Simulation summary

When the Ca-Cu-Bi compound CaCuBi (space group No. 194) (compare: mixture) is calculated with LDA, the V0 (LDA) is 22.95 Å³ per atom and the E_f (LDA) is -0.523 eV per atom. We ran LDA on barium magnesium telluride (Ba2MgTe3) (space group No. 62) (compare: mixture) and found that its V0 (LDA) is 34.82 Å³ per atom and its E_f (LDA) is -1.511 eV per atom.